{"compound": "Li2CuMoWO8", "space_group": "P1", "method": "PBE0", "remark": "doubtful: it includes the strain energy of another functional's geometry", "mixing energy relative to Li2CuW2O8 and Li2CuMo2O8 in the P-1 structure [meV/atom]": 1.659}